Calculated properties

Compound & Case & Functional & Remark & Distance between the attacked Si and the leaving C [angstrom] & Distance from the molecule-derived N to the attacked Si site [angstrom] & r(N_mol···H_transferred) [angstrom] & Separation between the departing carbon and the hydrogen being transferred [angstrom] \\
\hline
hydrogenated amorphous silicon carbonitride (SiCN:H) with 39% H (modelled as Si36N22C28H54) & reaction Si-C + NH3 → Si-NH2 + H-C of one molecule with one Si-C bond, at one 1.89 Å bond picked for a low product, with the attacked Si bonded to 1 H, 1 N and 2 C, and the leaving C to 1 H and 3 Si at angles of 90°, 110° and 146° to the bond, in the product & r²SCAN+rVV10 & the glass is a bond-switching model & 3.73 & 1.73 & 3.53 & 1.10 \\